Simulation summary

## (110) Ce2 Mn1 N3 surface [Immm, #71]
DFT-PBEsol results
E_vac − E_F: 3.1 eV

## (0001) N3 O2 Zr4 surface [R-3m, #166]
DFT-r2SCAN results
E_vac − E_F: 4.3 eV